formula	space group	system	functional	result
Al2NO	R-3m, #166	-	PBEsol	DOS within ~0.2 eV of E_F 0.277 states/eV per atom; mean Fermi velocity ⟨v_F⟩ 6.069 10⁵ m/s
Ti3MoSi4	Pm	-3% biaxial strain in the (001) plane	r²SCAN	DOS within ~0.2 eV of E_F 0.529 states/eV per atom; E_strained − E_unstrained 27.34 meV atom⁻¹; average in-plane normal stress (+ tensile, − compressive) -9.768 GPa
Hf4PdPt3	Pm, #6	-	r2SCAN+rVV10	DOS within ~0.2 eV of E_F 0.452 states/eV per atom
HgIn4Pd	P4/mmm, #123	-	LDA	DOS within ~0.2 eV of E_F 0.340 states/eV per atom; modulus of rigidity (Hill average) 21.19 GPa; E_Hill 57.84 GPa; c11 102.8 GPa; c12 58.89 GPa; c13 58.49 GPa
MnCo2Al	Fm-3m	-1.5% biaxial strain in the (001) plane	PBEsol+SOC	DOS within ~0.2 eV of E_F 0.528 states/eV per atom; maximum spin magnetic moment on a single atom 2.580 μB; max. abs. orbital moment on a single atom 0.015 μB
Co3Si	P63/mmc, #194	+1% [0001] uniaxial strain	AM05	DOS within ~0.2 eV of E_F 1.153 states/eV per atom
titanium monosulfide	P-6m2, #187	biaxial ε_∥ = +0.8%, (11-20) plane	PBEsol	DOS within ~0.2 eV of E_F 0.181 states/eV per atom; mean Fermi velocity ⟨v_F⟩ 2.144 10⁵ m/s; E_strained − E_unstrained 1.834 meV atom⁻¹; average in-plane normal stress (+ tensile, − compressive) 2.612 GPa
CrTaW5	Fmm2, #42	-	HSE06	DOS within ~0.2 eV of E_F 0.350 states/eV per atom